Computed values

formula, system, functional, remark, O 1s XPS binding energy shift (initial-state approximation) referenced to the mean of all O sites in the defect-free film [eV], defect-induced initial-state shift in the O 1s binding energy of the same atom [eV]
amorphous In-Ga-Zn oxide (In:Ga:Zn = 3:2:1), "O atom (bonded to 1 Ga and 2 Zn; to 1 Ga and 3 Zn without the defect; 2.61 Å from the defect) at interstitial H (charge -1; as H on metal; nearest metals Zn at 1.6 Å, In at 1.9 Å, In at 2.8 Å, Ga at 3.1 Å and In at 3.4 Å)", r2SCAN meta-GGA, "not checked against measurements; a learned potential made the glass; usually not the lowest form at this charge; includes a lasting rearrangement of the glass; without the cell's charged background, about 0.2 eV higher per unit of positive charge; with the core hole its sign may differ", -0.89, -0.57
a-In-Zn-O (cation ratio In:Zn = 2:1), "O atom (bonded to 1 In and 3 Zn; 2.59 Å from the defect) at interstitial H (charge -1; as H on metal; nearest metals In at 1.8 Å, Zn at 2.2 Å, Zn at 2.5 Å, In at 2.7 Å and In at 3.0 Å)", r2SCAN meta-GGA, "not checked against measurements; a learned potential made the glass; usually not the lowest form at this charge; includes a lasting rearrangement of the glass; without the cell's charged background, about 0.2 eV higher per unit of positive charge; with the core hole its sign may differ", 0.00, 0.03
a-Ga-Zn-O (cation ratio Ga:Zn = 1:2), "O atom (bonded to 4 Zn; 3.93 Å from the defect) at an O vacancy (charge 0; the missing O was bonded to 4 Zn; nearest metals Zn at 1.7 Å, Zn at 1.8 Å, Zn at 2.0 Å, Zn at 3.1 Å and Zn at 3.3 Å)", r2SCAN meta-GGA, not checked against measurements; a learned potential made the glass; with the core hole its sign may differ, -0.18, 0.18
a-Ga-Zn-O (cation ratio Ga:Zn = 1:1), "O atom (bonded to 3 Ga; 3.52 Å from the defect) at interstitial H (charge -1; as a hydroxyl; nearest metals Zn at 2.6 Å, Ga at 2.6 Å, Zn at 2.7 Å, Zn at 2.8 Å and Ga at 2.9 Å)", r2SCAN meta-GGA, "not checked against measurements; a learned potential made the glass; metals trap two of the electrons; without the cell's charged background, about 0.2 eV higher per unit of positive charge; with the core hole its sign may differ", 0.21, -0.10
"amorphous multicomponent oxide with In, Ga and Zn cations in a mole ratio of 3:1:1", "O atom (bonded to 2 In and 1 Zn; 3.50 Å from the defect) at an O vacancy with one H 2.2 Å away (charge -1; as H on metal; the missing O was bonded to 2 In and 1 Zn; the metals nearest to the vacant site are In at 1.6 Å, Zn at 1.7 Å, In at 2.4 Å, Ga at 3.3 Å and In at 3.5 Å)", r2SCAN meta-GGA, "not checked against measurements; a learned potential made the glass; it may ionize in a larger cell; metals trap two of the electrons, and in HSE06 such forms are almost never as stable as charge +1; without the cell's charged background, about 0.2 eV higher per unit of positive charge; with the core hole its sign may differ", -0.28, 0.10
"amorphous multicomponent oxide with In, Ga and Zn cations in a mole ratio of 2:3:1", "O atom (bonded to 2 In, 1 Ga and 1 Zn; 3.89 Å from the defect) at interstitial H (charge +1; as a hydroxyl; nearest metals Zn at 2.5 Å, In at 2.7 Å, Zn at 2.7 Å, In at 2.8 Å and Ga at 3.1 Å)", r2SCAN meta-GGA, "not checked against measurements; a learned potential made the glass; includes a lasting rearrangement of the glass; without the cell's charged background, about 0.2 eV higher per unit of positive charge; with the core hole its sign may differ", 0.12, -0.11
"amorphous multicomponent oxide with In, Ga and Zn cations in a mole ratio of 2:1:3", "O atom (neighbours Ga at 1.89 Å (which has 5 O), In at 2.15 Å (5 O), In at 2.16 Å (6 O); 2.78 Å from the defect) at interstitial H (charge -1; as H on metal; nearest metals Zn at 1.9 Å, In at 1.9 Å, Zn at 2.1 Å, Zn at 2.2 Å and In at 3.4 Å)", r2SCAN meta-GGA, "not checked against measurements; a learned potential made the glass; usually not the lowest form at this charge; includes a lasting rearrangement of the glass; without the cell's charged background, about 0.2 eV higher per unit of positive charge; with the core hole its sign may differ", -0.45, -0.50
a-In-Ga-O (cation ratio In:Ga = 1:5), "O atom (bonded to 3 Ga; 2.89 Å from the defect) at an O vacancy (charge 0; the missing O was bonded to 1 In and 2 Ga; nearest metals Ga at 1.3 Å, Ga at 1.8 Å, In at 2.4 Å, Ga at 3.3 Å and Ga at 3.6 Å)", r2SCAN meta-GGA, not checked against measurements; a learned potential made the glass; with the core hole its sign may differ, -0.52, 0.15